First-principles data

According to PBEsol on HSE06 geometries, a N_O center in zinc oxide (ZnO) (charge +2, spin 1/2, about Cs symmetry, nucleus: Zn with 4 O at 1.92 to 2.00 Å, 2.68 Å from the atom with the most spin) (remark: this charge is never the stable one) has an eQV_zz/h (⁶⁷Zn) of 25.7 MHz and a ∫(ρ↑ − ρ↓) dV over the atom's Voronoi cell of 0.005 electrons.